DFT results

gas-phase dissociative electron attachment e⁻ + NMe2Pr → (CH3)2NCH2CH2 + CH3⁻, parent molecule: N,N-dimethylpropylamine / CCSD(T)//ωB97X-D3(BJ) (remark: not checked against measurements) / thermochemical threshold at 0 K: 3.71 eV
cubic diamond (C), substitutional molybdenum dopant, charge +1, 1 unpaired electron, no free-carrier scattering, 1e20 defects/cm³ / HSE06 (partly with r2SCAN force constants) + T-matrix and Boltzmann transport (remark: the same calculation in r2SCAN missed its lab check on dopants that give free carriers; leaves out scattering by the defect's spin or reorientation; rough, as its electronic state depends on the k-points) / average phonon-defect relaxation rate 1/τ at 4 THz, force-constant change only: 30 ns⁻¹ / average phonon-defect relaxation rate 1/τ at 6 THz, force-constant change only: 470 ns⁻¹ / average phonon-defect relaxation rate 1/τ at 8 THz, force-constant change only: 95 ns⁻¹ / average phonon-defect relaxation rate 1/τ at 12 THz, force-constant change only: 180 ns⁻¹ / average phonon-defect relaxation rate 1/τ at 16 THz, force-constant change only: 210 ns⁻¹ / average phonon-defect relaxation rate 1/τ at 24 THz, force-constant change only: 130 ns⁻¹
the gas-phase dissociative ionization e⁻ + Ti(NMe2) → Ti + NMe2⁺ + 2 e⁻ / CCSD(T)//ωB97X-D3(BJ) (remark: not checked against measurements; a ground state's spin is unsure; the ion is taken intact, though it has a lower isomer) / thermochemical threshold at 0 K: 11.76 eV
gas-phase ion-pair formation e⁻ + TiCpMe2 → TiCpMe⁺ + CH3⁻ + e⁻ / PBE0-D3(BJ)//ωB97X-D3(BJ) (remark: not checked against measurements) / thermochemical threshold at 0 K: 8.66 eV
a-Si3N4 with 4.3 NH2/nm² and 4.3 NH/nm², Mo(CO)6 adsorbed on a full inhibitor layer of trichloro(propyl)silane (bound by Si(nPr)Cl3 + H* → SiC3H7Cl2* + HCl; 2.6 per nm²), 1.16 nm² cell / HSE06-D3(BJ)//r2SCAN+rVV10 (remark: not checked against measurements; one patch of a glass that a learned potential made; the slab has a lower form) / energy of molecular adsorption, with negative values meaning bound: -0.66 eV
AlP [F-43m], Be on Al's site at the intrinsic stacking fault on (111), charge -1, relative to its site in the bulk on the polar fault's lower-energy side / HSE06 on r2SCAN geometries (VASP) (remark: not checked against measurements; uncertain by about 0.005 eV from the potential step across the fault) / segregation energy in a hexagonally stacked layer 0.4 Å from the fault centre towards the cation face: 0.051 eV / site energy E_site in hexagonal (ABA) stacking at a distance of 2.8 Å from the central plane of the fault in the anion-face direction: 0.020 eV / E_site (cubic stacking, 5.9 Å from the fault midplane toward the anion face): -0.002 eV
LaPd5 intermetallic [P6/mmm], r2SCAN structure / GGA-PBEsol / (ρ₀λ)_a, constant mean free path: 15.0 ×10⁻¹⁶ Ω m² / ρ₀λ product along c (constant mean free path approximation): 8.12 ×10⁻¹⁶ Ω m² / ρ×λ figure of merit (constant mean free path, from the isotropic average of the conductivity tensor): 11.7 ×10⁻¹⁶ Ω m²
reaction AlCpCl2* → AlCl2* + (Cp)* on Al/Sc-terminated Al3Sc(111) / RPBE//rev-vdW-DF2 (remark: the surface itself rearranges; no saddle, as the path falls straight to the products; the top lies below the separated reactants or products) / energy of the highest point on the proposed path relative to the adsorbed reactant: -0.08 eV / barrier along the proposed path, relative to the gas-phase reactant: -0.64 eV
reaction Ru(cymene)(tmm)(g) + 4 H2(g) → Ru(s) + 7 C2H4(g), cymene: p-cymene, tmm: trimethylenemethane / rev-vdW-DF2 (remark: this method missed its lab check, putting depositions too far uphill) / reaction energy without zero-point or thermal corrections: 2.11 eV / free energy change of the reaction at 200 °C, 1 bar of each gas: 0.06 eV / free energy change of the reaction at 300 °C, 1 bar of each gas: -0.42 eV / free energy change of the reaction at 400 °C, 1 bar of each gas: -0.89 eV
Al at the Ru(0001)/Ta-terminated WC-type TaN(0001) coincidence interface, substituting on the most compressed Ru site, one solute atom per 1.01 nm², matched at 16:13 surface cells, rotated by 13.9°, TaN strained by 2.2% and 2.2% / r²SCAN (remark: not checked against measurements; an idealized interface, with no sites tried inside the TaN) / segregation energy relative to a substitutional site in bulk Ru (negative = favorable segregation): -0.08 eV
an adlayer of atomic Br on Al-terminated Al3Ta(110), 1.4 nm² cell / rev-vdW-DF2 (remark: not checked against measurements) / E_f per adsorbate at 0.7 nm⁻² (average, referenced to Br2(g)): -2.17 eV / E_f per adsorbate at 2.9 nm⁻² (average, referenced to Br2(g)): -2.09 eV / E_f per adsorbate at 4.3 nm⁻² (average, referenced to Br2(g)): -2.04 eV
HfO2:Mg (Pca2₁, 6.25% cation-site substitution, 3.12% of O sites vacant for charge balance), (111) film at 0% biaxial strain, one quasi-random Hf30Mg2O62 cell, single domain, axis 1 the long one and 3 along the polarization as counted from fluorite / DFT-LDA (remark: not checked against measurements) / clamped-film piezoelectric coefficient d33,f along the film normal: -0.29 pm/V